{"formula": "perovskite compound PbTiO3", "case": "(001) film at +3% biaxial strain, space group Pmc21, pseudocubic axes a ≤ b", "xc": "r²SCAN+rVV10", "remark": "not checked against measurements; functionals give different space groups; the cell is polar, so this may be a frozen ferroelectric's response", "ionic contribution to the polarization based on formal charges [μC/cm2]": 57.4}
{"formula": "a-InGaZnO (In:Ga:Zn = 10:1:1)", "case": "O atom (bonded to 4 In; 2.60 Å from the defect) at an O vacancy holding one H (charge -1; as H on metal; the missing O was bonded to 4 In; nearest metals In at 2.2 Å, In at 2.2 Å, In at 2.2 Å, In at 2.3 Å and In at 3.6 Å)", "xc": "HSE06 on r²SCAN geometries", "remark": "such values missed their lab check; a learned potential made the glass; it may ionize in a larger cell; metals trap two of the electrons, and in HSE06 such forms are almost never as stable as charge +1", "¹⁷O NMR quadrupolar coupling parameter C_Q [MHz]": -2.51}
{"formula": "[TeCl3(OH)(H2O)] dissolved in water", "case": "distorted square pyramidal, singlet", "xc": "B3LYP-D4/C-PCM with no outer waters", "largest harmonic wavenumber [cm^-1]": 3796}
{"formula": "amorphous Al2O3 with 7.2 OH per nm²", "case": "reaction [C5H7O2]* + Mo(MeCp)(CO)2(NO) → [C5H7O2]Mo(MeCp)(CO)(NO)* + CO (Mo(MeCp)(CO)2(NO) = dicarbonyl(methylcyclopentadienyl)(nitrosyl)molybdenum) at a full inhibitor layer of acetylacetone (enol) (bound by Hacac + OH* → C5H7O2* + H2O; 3.6 per nm²), 1.11 nm² cell", "xc": "rev-vdW-DF2//r²SCAN+rVV10", "remark": "not checked against measurements; an unconfirmed saddle; one patch of a glass that a learned potential made; the slab has a lower form", "energy of the transition state with respect to the separated reactants [eV]": 1.12, "E_TS − E_IS, with the adsorbed state as initial state (IS) [eV]": 1.66}
{"formula": "GeAsSe", "sg": "Pnna", "case": "interstitial P atom (P(i)), with the pure elements as reservoirs", "xc": "HSE06", "remark": "a lower state may be missing; the guest may have taken a host atom's site; not checked against measurements", "E_f(q = +3, E_F = E_VBM) [eV]": 0.37, "E_f(q = +2, E_F = E_VBM) [eV]": 0.59}
{"formula": "aluminum (Al)", "sg": "Fm-3m", "case": "cleavage along the (111) plane, cut between atomic planes 2.30 Å apart", "xc": "r²SCAN", "energy per unit area to pull the two half-crystals rigidly apart by 0.15 Å [J m⁻²]": 0.067, "energy per unit area to pull the two half-crystals rigidly apart by 0.3 Å [J m⁻²]": 0.222, "energy per unit area to pull the two half-crystals rigidly apart by 0.45 Å [J m⁻²]": 0.417, "energy per unit area to pull the two half-crystals rigidly apart by 0.49 Å [J m⁻²]": 0.472, "energy per unit area to pull the two half-crystals rigidly apart by 0.6 Å [J m⁻²]": 0.621, "energy per unit area to pull the two half-crystals rigidly apart by 0.8 Å [J m⁻²]": 0.870}
{"formula": "osmium monosilicide (OsSi)", "sg": "Pm-3m", "case": "(111) top surface, current in that plane and perpendicular to [10-1], single crystal with fully diffuse surfaces", "xc": "r²SCAN + a Boltzmann size-effect model", "remark": "not checked against measurements; its bulk resistivity comes from a calculation that missed its lab check", "295 K resistivity of a square nanowire, 5 nm × 5 nm cross-section [micro-ohm cm]": 39.1, "295 K resistivity of a square nanowire, 10 nm × 10 nm cross-section [micro-ohm cm]": 22.2, "295 K resistivity of a square nanowire, 20 nm × 20 nm cross-section [micro-ohm cm]": 13.5}
{"formula": "bare Cu(111) as against amorphous SiO2 with 4.1 × 10¹⁴ OH/cm²", "case": "initial uptake of (cyclopentadienyl)trimethoxohafnium after the inhibitor (dimethylamino)trimethylsilane (100 Pa; a full layer wherever it stays), precursor at 10 Pa", "xc": "transition-state theory on r²SCAN+rVV10 (no better than guessing on published processes)", "remark": "this method missed its lab check on sticking probabilities; first steps on ideal surfaces, not a film's selectivity; one patch of a glass that a learned potential made; the limits are for a further step that takes 1 s or no time; the slab has a lower form; this approach missed its lab check on selectivity; uptake on SiO2 is rough", "lower bound on log10 of the ratio of uptake rates, Cu(111) to SiO2, at 150 °C": 16.9, "lower bound on log10 of the ratio of uptake rates, Cu(111) to SiO2, at 250 °C": 12.1, "orders of magnitude by which uptake on Cu(111) is faster than on SiO2 at 150 °C, upper limit": 18.5, "orders of magnitude by which uptake on Cu(111) is faster than on SiO2 at 250 °C, upper limit": 15.9}
{"formula": "[Ru(H2O)6]³⁺(aq) + CH5N(aq) ⇌ [Ru(CH5N)(H2O)5]³⁺(aq) + H2O", "case": "ligand, in any protonation state: methylamine", "xc": "LC-ωPBE-D3(BJ)/SMD//B3LYP-D4 with no outer waters", "remark": "the same calculation in ωB97M-V/SMD missed its lab check; the method's mean absolute error on like measurements is 8.8 log units", "log10 of the complex formation constant at 25 °C": 12.5}
{"formula": "CC(C)O adsorbed on the Mo(321) surface", "xc": "optB88-vdW//rev-vdW-DF2", "remark": "the same calculation in rev-vdW-DF2 missed its lab check", "formation energy referenced to gas-phase CH4, H2O and H2 [eV]": 2.85}
{"formula": "second transition state in the aqueous cleavage of the Si-O bond of Si(NH2)2(OH)-OSiH3 (a cluster model of silicon oxynitride) by F⁻", "case": "3 further explicit waters, etchant at 1 mol/L, associative path; at this point: Si-O breaks", "xc": "ωB97M-V/SMD//B3LYP-D4", "Si-O Wiberg bond order (bond to the leaving group)": 0.10, "IAO net charge q(Si) of the central atom [e]": 1.88, "IAO charge on the leaving O [e]": -1.06}
{"formula": "a-Ga2O3", "case": "Ga atom (neighbours O at 1.80, 1.86, 1.87 and 1.87 Å; nearest metal Ga at 2.99 Å; 2.43 Å from the defect) at interstitial H (charge +1; as a hydroxyl; nearest metals Ga at 2.4 Å, Ga at 2.4 Å, Ga at 2.7 Å, Ga at 2.7 Å and Ga at 2.7 Å)", "xc": "LAK on r²SCAN geometries", "remark": "such values missed their lab check; a learned potential made the glass", "nuclear quadrupole coupling constant C_Q of ⁷¹Ga [MHz]": 13.4, "asymmetry parameter of the nuclear quadrupole interaction": 0.41}
{"formula": "Ni-doped m-Hf0.5Zr0.5O2 (P21/c), 6.25 cat% Ni, with 3.12% compensating O vacancies", "case": "stress-free, one quasi-random Hf15Zr15Ni2O62 cell", "xc": "r²SCAN", "remark": "not checked against measurements", "relative energy with respect to the ferroelectric Pca2_1 phase [meV per formula unit]": -52.7}
{"formula": "zinc-blende boron arsenide", "case": "interstitial P atom (P(i)), charge -1, no free-carrier scattering", "xc": "PBEsol (partly with r²SCAN force constants) + T-matrix and Boltzmann transport", "remark": "the same calculation in r2SCAN missed its lab check on dopants that give free carriers; from a small supercell, whose images affect the defect strongly", "300 K lattice thermal conductivity at a defect density of 1E17 cm-3 [W/mK]": 1220, "phononic thermal conductivity at 300 K with 1 × 10¹⁸ defects per cubic centimeter [W/mK]": 1000, "300 K lattice thermal conductivity at a defect density of 1E19 cm-3 [W/mK]": 422, "κ_L at 300 K with 1 × 10²⁰ defects/cm³ [W/mK]": 123, "κ_ph (T = 300 K, n_def = 1 × 10²¹ cm⁻³) [W/mK]": 49.0}
{"formula": "ClF3 adsorbate on a clean RuAl(110) substrate", "case": "coverage 1.00 per nm², reacted: split into Cl (on Al and Ru), F (on Al and Ru) and 2 × F (on Al), 3 Cl-F bonds opened", "xc": "r²SCAN+rVV10", "total Bader charge of the atoms originally in the adsorbate [e]": -3.22, "adsorption-induced work function change [eV]": 0.47}
{"formula": "the gas-phase dissociative ionization e⁻ + AlBr3(thf) → AlBr2(thf) + Br⁺ + 2 e⁻", "case": "thf: tetrahydrofuran", "xc": "r²SCAN-D4//ωB97X-D3(BJ)", "remark": "not checked against measurements", "thermochemical threshold at 0 K [eV]": 16.32}
{"formula": "C on S's site beside a vacancy of S in the same plane in free-standing monolayer 2H-MoS2", "xc": "HSE06", "remark": "such values missed their lab check", "(1-/2-) CTL above the VBM [eV]": 2.44, "(1-/2-) CTL below the CBM [eV]": -0.22, "(-1/-2) transition level referenced to vacuum [eV]": -3.94}
{"formula": "tetragonal polymorph of ZrO2 (P42/nmc) with 3.12% of its cation sites taken by Ca and 6.25% by Nb", "case": "stress-free, one quasi-random Zr29Nb2CaO64 cell", "xc": "LDA", "remark": "not checked against measurements", "tr(ε_∞)/3": 5.61}
{"formula": "F substituting for one Si atom in the top layer of the Co/Si-terminated CoSi(100) surface", "case": "F relaxes off the site", "xc": "r²SCAN+rVV10 on rescaled rev-vdW-DF2 geometries", "remark": "the same calculation in rev-vdW-DF2 missed its lab check on pure metals; the slab may have a lower magnetic state; the clean slab may be magnetic", "E_f(F_Si) vs. HF(g) − 0.5 H2(g) and solid Si [eV]": 1.57}
{"formula": "breaking of the Si-O bond in a cluster model of SiO2, Si(OSiH3)(OH)2-OH, by HF with H3O⁺ participation in the aqueous phase", "case": "3 further explicit waters, etchant at 1 mol/L, its parts already together, associative path", "xc": "PBE0-D3(BJ)/SMD//B3LYP-D4", "remark": "this method missed its lab check; the change with temperature is unreliable", "log10 of the reaction rate per bond in 1/s from the Eyring equation at 80 °C with the preassociated etchant complex at 1 M": 1.1}
{"formula": "cubic indium arsenide", "sg": "F-43m", "case": "Te substitutional on As (TeAs), charge +1, no free-carrier scattering", "xc": "HSE06 (partly with r²SCAN force constants) + T-matrix and Boltzmann transport", "remark": "the same calculation in r2SCAN missed its lab check on dopants that give free carriers; the defect's scattering is probably a little low", "300 K lattice thermal conductivity at a defect density of 1E17 cm-3 [W/mK]": 27.2, "phononic thermal conductivity at 300 K with 1 × 10¹⁸ defects per cubic centimeter [W/mK]": 27.1, "300 K lattice thermal conductivity at a defect density of 1E19 cm-3 [W/mK]": 25.8, "κ_L at 300 K with 1 × 10²⁰ defects/cm³ [W/mK]": 19.7, "κ_ph (T = 300 K, n_def = 1 × 10²¹ cm⁻³) [W/mK]": 10.4}
{"formula": "a-SiO2 with Si-CH3 species at an areal density of 4.1 nm⁻²", "case": "etch step (*O)3Si(CH3) + HCl(g) → (*O)3SiCl + CH4(g) (HCl replacing CH3), at the Si that starts bonded to O at 1.62, O at 1.64, O at 1.67 and C at 1.85 Å, whose 1.85 Å bond breaks, 1.45 nm² cell", "xc": "HSE06-D3(BJ)//r²SCAN+rVV10 with a CCSD(T) cluster correction", "remark": "not checked against measurements; one patch of a glass that a learned potential made; one site of one small amorphous model", "adsorption energy E_ads before reaction (negative = exothermic) [eV]": -0.29}
{"formula": "wurtzite aluminum nitride", "sg": "P63mc", "case": "Ni substitutional on Al (NiAl), in its lowest form at each charge", "xc": "r²SCAN", "remark": "not checked against measurements", "relaxation volume in charge state -1 with the Fermi level at the valence band maximum [Å3]": 3.4, "relaxation volume for q = -1, E_F at the CBM [Å3]": -3.3, "strain derivative of the defect formation energy, dE_f/dε, for biaxial tension in the (001) plane, q = -1, E_F at the VBM [meV/%]": -186, "lowest slope of formation energy vs. tensile strain among defect orientations, uniaxial stress along [100], charge -1, Fermi level at the valence band maximum [meV/%]": -74, "strain coefficient of the formation energy (tension positive) for uniaxial loading along [100] with free lateral relaxation, most positive over orientations, charge -1, Fermi level at E_V [meV/%]": -51}
{"formula": "loss of one I atom from adsorbed SiI3OH to the surface, forming SiI2OH* and I*, on Si-terminated Mo3Si(110)", "xc": "r²SCAN+rVV10//rev-vdW-DF2", "remark": "not checked against measurements", "energy of reaction with all species adsorbed separately [eV]": -0.49}